Simulation summary

| crystal | space group | system | measured | functional | result |
|---|---|---|---|---|---|
| CaPtH4 | Immm | - | - | HSE | calculated lowest direct bandgap 2.537 eV; directionally averaged hole effective mass (harmonic mean) 0.627 m₀ |
| diindium pentatelluride (In$_{2}$Te$_{5}$) | C2/m | 2D sheet, 1-layer-thick film | - | r2SCAN+D3(BJ)-ATM | calculated lowest direct bandgap 1.586 eV |
| scandium(III) selenide (Sc$_{2}$Se$_{3}$) | P2$_{1}$/m | - | Sc2Se3 (Fddd): band gap 2.13 eV | DFT-LDA | calculated lowest direct bandgap 0.959 eV |
| KLi$_{2}$As | Pmmn | - | - | HSE | calculated lowest direct bandgap 1.362 eV |
| Ba2GeO2Te2 | P21/m | (010) surface, 12.8 Å film | - | r²SCAN | calculated lowest direct bandgap 1.644 eV |
| MgBeSe2 | I-42d | - | - | r²SCAN | calculated lowest direct bandgap 3.262 eV |
| LiH$_{2}$N | C2/c | 2D sheet, 3 ML | - | HISS | calculated lowest direct bandgap 4.794 eV; directionally averaged hole effective mass (harmonic mean) 1.017 m₀ |
| Sr$_{2}$YSbO$_{6}$ | P2$_{1}$/c | (010) surface, 5.9 Å thick film | - | HSE | calculated lowest direct bandgap 3.869 eV |
| HfPt3Se8 | C2/m | sheet, 2 layers | - | HSE12s+SOC | calculated lowest direct bandgap 1.248 eV |
| Tl$_{2}$ZrBr$_{6}$ | R$\bar{3}$ | - | - | HSE | calculated lowest direct bandgap 3.626 eV |
| B$_{4}$PAs$_{2}$Sb | Cm | (010) surface, 6.8 Å thick film | - | HSE | calculated lowest direct bandgap 1.593 eV |
| ScPb$_{2}$BiO$_{6}$ | P2$_{1}$/c | (010) surface, 11.7 Å thick film | - | HISS+SOC | calculated lowest direct bandgap 3.018 eV |
| CaY$_{2}$Se$_{4}$ | Imma | (110) surface, 14.5 Å thick film | - | MS1 | calculated lowest direct bandgap 1.997 eV |
| Cu$_{2}$HgGeS$_{3}$Se | Cm | (010) surface, 7.8 Å thick film | - | HSE | calculated lowest direct bandgap 2.063 eV |
| SrBiO$_{3}$ | R$\bar{3}$ | - | - | HSE | calculated lowest direct bandgap 2.306 eV |
| InNbO4 | P2/c | (010) surface, 5.8 Å film | - | HSE03 | calculated lowest direct bandgap 4.540 eV |